Fm-3m Ag(100) on Fm-3m MgS(100) by r²SCAN+rVV10 with HSE06 band edges (remark: this method failed a lab check: a barrier's change between two metals on one substrate) → electron injection barrier 1.47 eV, hole injection barrier 2.37 eV
Fm-3m Al(110) on Fdd2 Sr3As4(010) by r²SCAN+rVV10 with HSE06 band edges (remark: this method failed a lab check: a barrier's change between two metals on one substrate) → electron injection barrier 0.313 eV, hole injection barrier 0.818 eV
ScPt(110) contact to NiF2(110) by r²SCAN+rVV10 with HSE06 band edges (remark: this method failed a lab check: a barrier's change between two metals on one substrate) → electron injection barrier 2.25 eV, hole injection barrier 3.74 eV
Pb(100) contact to Ga7Te10(01-12) by r²SCAN+rVV10 with HSE06 band edges (remark: this method failed a lab check: a barrier's change between two metals on one substrate) → electron injection barrier 0.920 eV, hole injection barrier 0.568 eV
Cmcm NiB(010) on P21/c ZrO2(110) by r²SCAN+rVV10 with HSE06 band edges (remark: this method failed a lab check: a barrier's change between two metals on one substrate) → electron injection barrier 2.10 eV, hole injection barrier 3.10 eV
Nb(100) contact to triclinic HfZrO4(110) [baddeleyite (110)], fit 4 by r²SCAN+rVV10 with HSE06 band edges (remark: this method failed a lab check: a barrier's change between two metals on one substrate) → electron injection barrier 0.982 eV, hole injection barrier 4.39 eV
TiAl3(001) contact to Cu2HgGeS4(001) by r²SCAN+rVV10 with HSE06 band edges (remark: this method failed a lab check: a barrier's change between two metals on one substrate) → electron injection barrier 0.553 eV, hole injection barrier 0.530 eV
PdSi(111) contact to ZrS2(0001) by r²SCAN+rVV10 with HSE06 band edges (remark: this method failed a lab check: a barrier's change between two metals on one substrate) → electron injection barrier 0.287 eV, hole injection barrier 1.38 eV
Mo(110) contact to AgAlTe2(101), fit 2 by r²SCAN+rVV10 with HSE06 band edges (remark: this method failed a lab check: a barrier's change between two metals on one substrate) → electron injection barrier 1.33 eV, hole injection barrier 0.628 eV
I41/amd Sn(100) on C2/c Ta2O5(100) by r²SCAN+rVV10 with HSE06 band edges (remark: this method failed a lab check: a barrier's change between two metals on one substrate) → electron injection barrier 0.298 eV, hole injection barrier 4.39 eV
Pm-3m Sc3InN(110) on P-62m CaP(10-10) by r²SCAN+rVV10 with HSE06 band edges (remark: this method failed a lab check: a barrier's change between two metals on one substrate) → electron injection barrier 0.465 eV, hole injection barrier 0.562 eV
TiN(001)/CaF2(111) interface by r²SCAN+rVV10 with HSE06 band edges → electron injection barrier 2.20 eV
Ru/Ge(110) interface by r²SCAN with HSE06 band edges → electron injection barrier 0.383 eV, hole injection barrier 0.270 eV; vs experiment: Ru on Ge: Schottky barrier for electrons = 0.38 eV (300 K, n-type, highest reported value)
P4132 Nb3Al2C(100) on Fm-3m Xe(100) by r²SCAN+rVV10 with HSE06 band edges (remark: this method failed a lab check: a barrier's change between two metals on one substrate) → electron injection barrier 2.15 eV, hole injection barrier 4.82 eV
ZrN(100) contact to BaSiO3(001) by r²SCAN+rVV10 with HSE06 band edges (remark: this method failed a lab check: a barrier's change between two metals on one substrate) → electron injection barrier 0.149 eV, hole injection barrier 6.31 eV
GdSi on Si(110) by r²SCAN with HSE06 band edges (remark: this method failed a lab check: a barrier's change between two contacts on one III–V crystal; this method failed a lab check: a barrier's change between two nitrides or other such compounds on Si or Ge; 4f levels left out) → electron injection barrier 0.468 eV, hole injection barrier 0.651 eV